{"formula": "SrGaGeH", "sg": "P3m1", "xc": "r2SCAN+rVV10", "density [g/cm³]": 5.08, "energy above competing phases [meV/atom]": -51, "cohesive energy [eV/atom]": 3.45}
{"formula": "Ti4Rh2Ga16H", "sg": "I4mm", "case": "no spin", "xc": "DFT (r2SCAN)", "volume [Å³/atom]": 15}